ordered CdSe0.5Te0.5 in No. 26
functional: PBEsol
ΔHf: -0.46 eV per atom

CsBeBr3 in No. 36
functional: MS2
remark: doubtful: it includes the strain energy of another functional's geometry
ΔHf: -1.54 eV per atom

SrCaRh2Ge2 in No. 99
functional: HSE06
remark: doubtful: it includes the strain energy of another functional's geometry
ΔHf: -0.83 eV per atom

PdPtAu2Cu2In2 in No. 21
functional: PET-MAD-S 1.6 (machine-learned potential)
ΔHf: -0.27 eV per atom

LuGaO3 in No. 167
functional: r2SCAN
ΔHf: -2.88 eV per atom

Rb2PdF6 in No. 164
functional: BLYP
ΔHf: -2.20 eV per atom

SrAlN in No. 129
functional: RPA@r2SCAN
ΔHf: -0.76 eV per atom

Sc5AlN6 in No. 164
functional: LAK
remark: doubtful: it includes the strain energy of another functional's geometry
ΔHf: -1.93 eV per atom

CsNaMg2As2 in No. 99
functional: LDA
ΔHf: -0.66 eV per atom

LiSnSb in No. 156
functional: r2SCAN
remark: doubtful: it includes the strain energy of another functional's geometry
ΔHf: -0.23 eV per atom

MnPt2 in No. 71
functional: HSE06
remark: not the ground state
ΔHf: -0.53 eV per atom

Sr2IrCuC in P4/mmm
functional: MACE-MPA-0 (machine-learned potential)
ΔHf: -0.11 eV per atom

RbP3 in No. 140
functional: r2SCAN+D3(BJ)
ΔHf: 0.03 eV per atom

CsLi2As in No. 166
functional: LDA
ΔHf: -0.63 eV per atom

YGaO3 in No. 167
functional: MS0
ΔHf: -2.87 eV per atom

Mg4Ga4PN3 in No. 107
functional: r2SCAN
ΔHf: -0.43 eV per atom